First-principles data

formula; system; functional; result
two-atom system of uncharged Nb and Hg in free space; lowest electronic state found, positive if the Hg end is positive; scalar-relativistic r2SCAN; "μ at 0.35 Å separation -3.41 D; μ at 0.4 Å separation -4.88 D; μ at 0.45 Å separation -1.39 D; μ at 0.5 Å separation -2.67 D; μ at 0.6 Å separation -5.89 D; μ at 0.7 Å separation -5.76 D"
gaseous CCl3I; name: trichloroiodomethane; ωB97M-V without VV10//ωB97X-D3(BJ); dipole moment 0.47 D